SCAN gives a neutral B self-interstitial in hexagonal NbB2 (24-atom supercell) a density of states within about 0.4 eV of the Fermi level of 0.284 states/eV per atom.

LAK predicts that PtMg2Li (R-3m, No. 166) (biaxially strained by +2% in the (111) plane) has a density of states within about 0.4 eV of the Fermi level of 0.331 states/eV per atom.